HSE06 hybrid DFT predicts that Cs₂MoOBr₅ (I4mm) has a theoretical energy band gap of 2.5 eV.
r2SCAN meta-GGA gives Cd2Ga2Sn3 (C2/c) (P-1 order with 75% unlike pairs) a ρ of 7.061 g/cc, a mean nearest-neighbour distance of 2.933 Å, a lattice parameter a of 8.569 Å, a cell length b of 10.99 Å, a c-axis lattice parameter of 8.251 Å and a β angle of the conventional unit cell of 119.3 degrees.
DFT (PBEsol) predicts that SrNi₂O₆ (P3̄1m) (fixed SrPt₂O₆ cell) has an incompressibility of 46 GPa.
r2SCAN meta-GGA gives ScAuGa (P-6m2) a formation enthalpy of -0.8 eV/atom.
r2SCAN meta-GGA predicts that TiIn₂AlO₆ (R3) has an electronic density of states near the Fermi level (within about 0.2 eV) of 0.435 states/eV per atom, an electron spin polarization in an energy window around EF of 94.40 % and a maximum spin magnetic moment on a single atom of 0.783 μ_B.
PET-MAD-S 1.6 (machine-learned potential) predicts that SnGe₃Se₄ (Pmmm) has a volume per atom of 24 A^3/atom.
r2SCAN+D3(BJ) predicts that C₂₀H₁₂N₄S₄ (C2/c) (at a pressure of 1 GPa) has a theoretical energy band gap of 1.3 eV.
RPA@r2SCAN predicts that SrLiP (P63/mmc) (remark: doubtful: it includes the strain energy of another functional's geometry) has a formation enthalpy of -1.2 eV/atom.
revTPSS predicts that ScPd2Cd (Fm-3m) has a formation enthalpy of -0.7 eV/atom.
DFT-LDA gives TiInCl₆ (R3̄) a volume per atom of 22 A^3/atom.
PET-OMAD-S (machine-learned potential) predicts that LuIrAl (P6̄2m) (-1.2% equibiaxial strain in (0001)) has a total energy per atom referenced to zero strain of 1.395 meV per atom and a half-trace of the in-plane stress tensor (compression negative) of -1.265 GPa.
DFT-LDA predicts that HgI2 (R-3m) has a theoretical smallest direct gap of 0.935 eV. Experimentally, HgI2 (P42/nmc) has a band gap of 2.15 eV (298 K).
DFT (PBEsol) gives SrPbW₂Se₈ (I4̄) (remark: doubtful: two programs disagree under PBEsol) an average electron effective mass of 1.37 m_e.
PET-OMAD-S (machine-learned potential) predicts that WAs (Cmcm) (+3% equibiaxial strain in (001)) has a volume per atom of 16 A^3/atom.
MN15 gives CaLa2O4 (Fd-3m) a theoretical smallest direct gap of 6.725 eV.
HSE06+D3 predicts that Sr₂TeBr₂ (R3̄m) has a theoretical smallest direct gap of 4.017 eV, a shear modulus (VRH average) of 8.57 GPa, an aggregate Young's modulus Y (VRH) of 21.71 GPa, a stiffness matrix element C11 of 42.54 GPa, a stiffness matrix element C12 of 11.72 GPa and a stiffness matrix element C13 of 7.95 GPa.
HISS predicts that GdPt3Ge (P4mm) (on the lattice of ScPt3Ge) has an electronic density of states near the Fermi level (within about 0.2 eV) of 0.313 states/eV per atom, an electron spin polarization in an energy window around EF of -7.35 % and a maximum spin magnetic moment on a single atom of 7.073 μ_B.
r2SCAN meta-GGA predicts that V5Ge3 (P63/mcm) (+3% biaxial strain in the (0001) plane) (remark: doubtful) has an electronic density of states near the Fermi level (within about 0.4 eV) of 0.717 states/eV per atom, an electron spin polarization in an energy window around EF of 22.49 %, a maximum spin magnetic moment on a single atom of 1.348 μ_B, a total energy per atom referenced to zero strain of 28.82 meV per atom and a half-trace of the in-plane stress tensor (compression negative) of 10.47 GPa.
HSEsol predicts that WRh3 (Pm-3m) has a softest optical mode frequency at q = 0 (negative if unstable) of 95.85 cm^-1.
DFT (PBEsol) gives Cs4Ag2PAs (Amm2) (remark: doubtful) an average electron effective mass of 0.36 m_e.
DFT (PBEsol) predicts that Pb₄ZnS₅ (I4) (remark: doubtful) has an average high-frequency dielectric constant of 14.63 and a static refractive index n(0) averaged over directions of 3.825.
DFT (PBEsol) gives HfTiMo₂Si₈ (P2) an electronic density of states near the Fermi level (within about 0.4 eV) of 0.363 states/eV per atom.
DFT (PBEsol) gives Cd₅PbS₅Te (P3m1) a formation enthalpy of -0.5 eV/atom.
DFT (PBEsol) predicts that Zn5Ir6Al (Immm) has a volume per atom of 13 A^3/atom.